Formula  Space group  Functional  Result
KNiUS4  P2_1/m  DFT-r2SCAN  K 3p orbital occupancy per atom 6.0; mean energy of the filled potassium 3p states measured from the Fermi level -13.74 eV; Ni 3d orbital occupancy per atom 8.5; mean energy of the filled nickel 3d states measured from the Fermi level -2.65 eV; U 6d orbital occupancy per atom 2.5; U 5f orbital occupancy per atom 2.8
Y2PtAuIn4  Amm2  DFT-r2SCAN  Y 4d orbital occupancy per atom 2.1; mean energy of the filled yttrium 4d states measured from the Fermi level -2.49 eV; Pt 5d orbital occupancy per atom 9.0; mean energy of the filled platinum 5d states measured from the Fermi level -3.60 eV; Au 5d orbital occupancy per atom 9.5; mean energy of the filled gold 5d states measured from the Fermi level -5.48 eV